Computed values

Formula; Symmetry; Case; Method; Remark; Result
SiO2(101) (α-cristobalite, 4.9 single silanols/nm²); -; "reaction O-P(NMe2)2* + H2O → O-P(NMe2)(OH)* + HNMe2 (co-reactant's ligand exchange; following O-H* + P(NMe2)3 → O-P(NMe2)2* + HNMe2; the grafted P is bonded to one O of the surface), cell area 1.63 nm²"; r2SCAN+rVV10; charges from the smooth valence density; "Bader charge of the reacting P atom at the transition state 1.93 e; Bader charge of the reacting N atom at the transition state -1.16 e; Bader charge of the reacting O atom at the transition state -1.27 e; Bader charge of the reacting H atom at the transition state 0.47 e"
HfZrO4; P-1; Rh on Zr's site, an ordered alloy; G0W0@r2SCAN + r2SCAN relaxation energies; "less sure for a partly filled d or f shell; the host's gap may be too narrow; not converged with the cell's size; not checked against measurements"; "transition level above valence band (0/-1) 2.06 eV; transition level above valence band (-1/-3) 4.28 eV"